DFT results

| compound | symmetry | functional | remark | result |
|---|---|---|---|---|
| NbN(100) [Fm3̄m] deposited on GaN(101̄0) [P6₃mc] | - | r²SCAN+rVV10 | this method failed a lab check: work of separation | ideal work of separation 1.86 J m-2 |
| Ba₃Pt gate electrode on a-SiO₂ | - | r²SCAN with HSE06 band edges | a learned potential made the glass; doubtful | ΦBp 6.54 eV |
| F-43m ZnS(110) on Pnma CaTiO3(010), fit 4 | - | r²SCAN+rVV10 with HSE06 band edges | - | ΔEv (ZnS relative to CaTiO₃) 2.00 eV; ΔEc (ZnS relative to CaTiO₃) 1.48 eV |
| Sc₂O | Fd3̄m, #227 | r²SCAN | - | bulk elastic modulus 109 GPa |
| DyCl₃(001) [Cmcm] deposited on Ba₃Nb₂O₈(011̄5) [R3̄m] | - | r²SCAN+rVV10 | - | ideal work of separation 0.908 J m-2; minimum interfacial distance 2.17 Å; interfacial dipole 1.50 eV |
| Bi₂Te₂Se(0001) [R3̄m] deposited on CdS(112̄0) [P6₃mc], lattice match 3 | - | r²SCAN+rVV10 | - | ideal work of separation 0.222 J m-2; minimum interfacial distance 3.47 Å; interfacial dipole -0.222 eV |
| PbTe(100) [Fm3̄m] deposited on NaF(100) [Fm3̄m], lattice match 2 | - | r²SCAN+rVV10 | - | ideal work of separation 0.259 J m-2; minimum interfacial distance 2.96 Å; interfacial dipole 0.578 eV |
| Cmcm Zr3AlN(001) on P-4m2 Si3Ge(210) [diamond structure (310)] | - | r²SCAN+rVV10 with HSE06 band edges | this method failed a lab check: a barrier's change between two metals on one substrate | ΦBn 0.419 eV; ΦBp 0.406 eV |
| CaIn₂P₂(0001) [P6₃/mmc] deposited on BiF₃(101) [Pnma] | - | r²SCAN+rVV10 | - | ideal work of separation 0.916 J m-2; minimum interfacial distance 2.12 Å; interfacial dipole -0.482 eV |
| CuAu₃(111) [Pm3̄m]/Si(111) [Fd3̄m] | - | r²SCAN+rVV10 with HSE06 band edges | this method failed a lab check: a barrier's change between two metals on one substrate | ΦBn 0.739 eV; ΦBp 0.377 eV |
| I4/mcm Ta2B(101) on Pnma Tl2BeF4(001) | - | r²SCAN+rVV10 | - | minimum interfacial distance 2.10 Å; interfacial dipole 0.0517 eV |
| Ni₂Si/AlAs(110) metal-semiconductor junction | - | r²SCAN with HSE06 band edges | this method failed a lab check: a barrier's change between two contacts on one III–V crystal; this method failed a lab check: a barrier's change between two nitrides or other such compounds on Si or Ge | ΦBn 0.811 eV; ΦBp 1.18 eV |
| Fm-3m Xe(100) on P212121 BeO2H2(011) | - | r²SCAN+rVV10 | - | ideal work of separation 0.149 J m-2; minimum interfacial distance 2.90 Å; interfacial dipole -0.132 eV |
| KBr(110) [Fm3̄m]/SrTiO₃(110) [Pm3̄m] heterostructure | - | r²SCAN+rVV10 with HSE06 band edges | - | ΔEv (KBr relative to SrTiO₃) 0.168 eV; ΔEc (KBr relative to SrTiO₃) 2.35 eV |
| β-Al₁.₅In₀.₂₅Ga₀.₂₅O₃/β-Al₁.₅Ga₀.₅O₃ heterojunction, (2̄01) orientation, at the in-plane lattice constant of β-Al₀.₇₅Ga₁.₂₅O₃ | - | a dielectric-dependent hybrid+SOC | - | ΔEc (β-Al₁.₅Ga₀.₅O₃ relative to β-Al₁.₅In₀.₂₅Ga₀.₂₅O₃) 0.227 eV; calculated Eg(β-Al₁.₅In₀.₂₅Ga₀.₂₅O₃) 6.37 eV; calculated Eg(β-Al₁.₅Ga₀.₅O₃) 6.86 eV |
| SrF₂(111) [Fm3̄m]/KHoS₂(0001) [R3̄m] heterostructure | - | r²SCAN+rVV10 with HSE06 band edges | 4f levels left out | ΔEv (SrF₂ relative to KHoS₂) -6.31 eV; ΔEc (SrF₂ relative to KHoS₂) -0.415 eV |
| Co₂FeAl(111) [Fm3̄m] deposited on SmSI(0001) [R3̄m] | - | r²SCAN+rVV10 | this method failed a lab check: work of separation | ideal work of separation 0.516 J m-2 |
| Y₅Hf₃N₈ | R3̄m, #166 | r²SCAN | - | cell volume per atom 13 Å³/atom |
| I4/mcm AgAuF4(112) on R-3m KLuS2(0001) | - | r²SCAN+rVV10 with HSE06 band edges | - | ΔEv (AgAuF₄ relative to KLuS₂) -1.49 eV; ΔEc (AgAuF₄ relative to KLuS₂) -2.48 eV |
| Pb(111)–HfO₂(101) (tetragonal zirconia type) interface | - | r²SCAN+rVV10 | - | equilibrium interfacial distance d0 2.75 Å |
| MnTiO₃(101̄4) [R3̄] deposited on ZrS₃(001) [P2₁/m] | - | r²SCAN+rVV10 | - | ideal work of separation 0.398 J m-2; minimum interfacial distance 2.81 Å; interfacial dipole 0.358 eV |
| Ag₂BaSnSe₄(001) [I222]/BiVO₄(010) [C2/c] heterostructure | - | r²SCAN+rVV10 with HSE06 band edges | - | ΔEv (Ag₂BaSnSe₄ relative to BiVO₄) 2.53 eV; ΔEc (Ag₂BaSnSe₄ relative to BiVO₄) 0.260 eV |
| ZrN(100) [Fm3̄m] deposited on ErAs(100) [Fm3̄m] | - | r²SCAN+rVV10 | - | ideal work of separation 1.21 J m-2; minimum interfacial distance 2.77 Å; ΔΦ (ZrN relative to ErAs) -1.94 eV |
| PtSi(100) [Pnma]/ZrO₂(001) [P4₂/nmc] | - | r²SCAN+rVV10 with HSE06 band edges | this method failed a lab check: a barrier's change between two metals on one substrate | ΦBn 1.16 eV; ΦBp 4.53 eV |